r2SCAN-D4//ωB97X-D3(BJ) predicts that the gas-phase dissociation MoMeCl3 → MoCl3 + CH3 (remark: not checked against measurements) has a BDE at 0 K of 2.30 eV.
r2SCAN-D4//ωB97X-D3(BJ) predicts that the gas-phase dissociation SeCl(NMe2) → SeCl + NMe2 (remark: not checked against measurements) has a BDE at 0 K of 2.18 eV.
PBE0-D3(BJ)//ωB97X-D3(BJ) gives gas-phase HfF₂(OH)₂ fragmenting into HfF(OH)₂ and atomic fluorine (remark: not checked against measurements) a BDE at 0 K of 6.76 eV.
PBE0-D3(BJ)//ωB97X-D3(BJ) gives the gas-phase dissociation PtCl(CO) → PtCl + CO (remark: not checked against measurements) a BDE at 0 K of 2.83 eV.
B2GP-PLYP-D3(BJ)//ωB97X-D3(BJ) gives gas-phase MnO₂Cl fragmenting into MnOCl and atomic oxygen (remark: not checked against measurements; a ground state's spin is unsure; spin-contaminated) a BDE at 0 K of 3.98 eV.
r2SCAN-D4//ωB97X-D3(BJ) gives gas-phase WO₂ fragmenting into WO and atomic oxygen (remark: not checked against measurements; a ground state's spin is unsure) a BDE at 0 K of 7.32 eV.
r2SCAN-D4//ωB97X-D3(BJ) gives the gas-phase dissociation CHF2CHF → C2HF3 + H (parent molecule: 1,2,2-trifluoroethyl radical) (remark: not checked against measurements) a BDE at 0 K of 1.96 eV.
CCSD(T)//ωB97X-D3(BJ) predicts that gas-phase SiClBrI fragmenting into SiClBr and atomic iodine (remark: not checked against measurements) has a BDE at 0 K of 1.33 eV.
B2GP-PLYP-D3(BJ)//ωB97X-D3(BJ) predicts that the gas-phase dissociation BiI2 → BiI + I (remark: not checked against measurements) has a BDE at 0 K of 1.76 eV.
ωB97M-V//ωB97X-D3(BJ) predicts that the gas-phase dissociation C2F3Br → CFBrCF + F (parent molecule: bromotrifluoroethylene) (remark: not checked against measurements) has a BDE at 0 K of 5.47 eV.
r2SCAN-D4//ωB97X-D3(BJ) predicts that the loss of one Ge atom from Ge(CF₃) to give CF₃ in the gas phase (remark: not checked against measurements; an atom's spin-orbit lowering may be too small) has a BDE at 0 K of 2.45 eV.
PBE0-D3(BJ)//ωB97X-D3(BJ) gives the gas-phase dissociation Rh(hfac)(CO)2 → Rh(CO)2 + hfac (hfac: hexafluoroacetylacetonato) (remark: not checked against measurements) a BDE at 0 K of 4.33 eV.
PBE0-D3(BJ)//ωB97X-D3(BJ) predicts that the gas-phase dissociation Zr(CH2tBu)Cl3 → ZrCl3 + CH2tBu (remark: not checked against measurements) has a BDE at 0 K of 2.84 eV.
r2SCAN-D4//ωB97X-D3(BJ) gives the gas-phase dissociation MoMe(CO)2 → MoMe(CO) + CO (remark: not checked against measurements) a BDE at 0 K of 2.07 eV.
CCSD(T)//ωB97X-D3(BJ) gives the gas-phase dissociation InCl(OMe) → InCl + OCH3 (remark: not checked against measurements) a BDE at 0 K of 1.03 eV.
B2GP-PLYP-D3(BJ)//ωB97X-D3(BJ) predicts that gas-phase SiOCl₂ fragmenting into SiOCl and atomic chlorine (remark: not checked against measurements) has a BDE at 0 K of 4.25 eV.
ωB97M-V//ωB97X-D3(BJ) gives the gas-phase dissociation tBu-amd → CH3C(N)NC(CH3)3 + tBu (parent molecule: the neutral radical of the N,N'-di-tert-butylacetamidinato ligand) (remark: not checked against measurements) a BDE at 0 K of 2.84 eV.
B2GP-PLYP-D3(BJ)//ωB97X-D3(BJ) gives gas-phase SnF₃(NH₂) fragmenting into SnF₂(NH₂) and atomic fluorine (remark: not checked against measurements) a BDE at 0 K of 4.60 eV.
B2GP-PLYP-D3(BJ)//ωB97X-D3(BJ) predicts that the reaction Mo(CO)₅(OH₂)(g) → Mo(CO)₅(g) + H₂O(g) (remark: not checked against measurements) has a BDE at 0 K of 0.83 eV.
ωB97M-V//ωB97X-D3(BJ) gives the reaction MnI(CO)₄(g) → MnI(CO)₃(g) + CO(g) (remark: not checked against measurements; a ground state's spin is unsure) a BDE at 0 K of 1.06 eV.
PBE0-D3(BJ)//ωB97X-D3(BJ) predicts that the gas-phase dissociation MoCpMe(CO) → MoCp(CO) + CH3 (remark: not checked against measurements; a ground state's spin is unsure) has a BDE at 0 K of 2.39 eV.
PBE0-D3(BJ)//ωB97X-D3(BJ) predicts that gas-phase TeO₂(OH)₂ fragmenting into TeO(OH)₂ and atomic oxygen (remark: not checked against measurements) has a BDE at 0 K of 2.04 eV.
PBE0-D3(BJ)//ωB97X-D3(BJ) gives gas-phase Mo(O)H fragmenting into MoH and atomic oxygen (remark: not checked against measurements) a BDE at 0 K of 5.62 eV.
r2SCAN-D4//ωB97X-D3(BJ) predicts that gas-phase RuH(CO)₃ fragmenting into Ru(CO)₃ and atomic hydrogen (remark: not checked against measurements) has a BDE at 0 K of 2.58 eV.
PBE0-D3(BJ)//ωB97X-D3(BJ) gives the gas-phase dissociation VO(OiPr)2 → VO(OiPr) + OiPr (remark: not checked against measurements) a BDE at 0 K of 4.24 eV.
PBE0-D3(BJ)//ωB97X-D3(BJ) predicts that the reaction Ni(CO)₃(PH₃)(g) → Ni(CO)₂(PH₃)(g) + CO(g) (remark: not checked against measurements) has a BDE at 0 K of 1.24 eV.
ωB97M-V//ωB97X-D3(BJ) predicts that gas-phase SeHF fragmenting into SeH and atomic fluorine (remark: not checked against measurements) has a BDE at 0 K of 3.26 eV.
B2GP-PLYP-D3(BJ)//ωB97X-D3(BJ) gives the gas-phase dissociation SnMe3(OAc) → SnMe3 + OAc (remark: not checked against measurements) a BDE at 0 K of 4.15 eV.
CCSD(T)//ωB97X-D3(BJ) predicts that gas-phase TiCl(OH)₂ fragmenting into Ti(OH)₂ and atomic chlorine (remark: not checked against measurements) has a BDE at 0 K of 4.93 eV.
B2GP-PLYP-D3(BJ)//ωB97X-D3(BJ) predicts that the gas-phase dissociation cyclopentanone → C5H7O (SMILES O=C1[CH]CCC1) + H (remark: not checked against measurements) has a BDE at 0 K of 3.83 eV.
PBE0-D3(BJ)//ωB97X-D3(BJ) predicts that homolytic cleavage of the P–N bond in gaseous PN (parent molecule: phosphorus mononitride) (remark: not checked against measurements) has a BDE at 0 K of 5.90 eV.
B2GP-PLYP-D3(BJ)//ωB97X-D3(BJ) predicts that the gas-phase dissociation TaCl3(NEtMe) → TaCl3 + NEtMe (remark: not checked against measurements; a ground state's spin is unsure) has a BDE at 0 K of 3.99 eV.